Computed values

BaCd₂As₂ [I4/mmm] / r2SCAN+rVV10 / formation energy -0.75 eV atom⁻¹
Cs3TaO3(O2) [Cm] / DFT-r2SCAN / formation energy -2.12 eV atom⁻¹
InAlO₃ [R32] / DFT-r2SCAN / formation energy -2.48 eV atom⁻¹
Zn₁₅Sn₁₆GeO₄₈ [R3] / r2SCANh / formation energy -1.72 eV atom⁻¹
ilmenite-type ZnSiO₃ [R3̄] / DFT-r2SCAN / formation energy -2.38 eV atom⁻¹ [experiment: ZnSiO3 (phase not stated): formation enthalpy = -1260 kJ/mol (298 K)]
Ti₃Cu₁₆O [P3̄] / DFT-r2SCAN / formation energy -0.26 eV atom⁻¹
CsCdAl₂As₃ [Ama2] / r2SCAN+rVV10 / formation energy -0.57 eV atom⁻¹
MgO / r2SCAN+rVV10 / formation energy -3.03 eV atom⁻¹ [experiment: formation enthalpy = -601.7 kJ/mol (NaCl type, 298 K)]
CO₂ [I4̄2d] / DFT-r2SCAN / formation energy -0.95 eV atom⁻¹
Gd2Ti2O5Se2 [I4/mmm] / DFT-r2SCAN / formation energy -3.08 eV atom⁻¹
Ge₂Si₅H₂ [Aem2] / r2SCAN+D4 / formation energy 0.03 eV atom⁻¹
SnGe2As4 [I-4] / r2SCAN+rVV10 / formation energy -0.02 eV atom⁻¹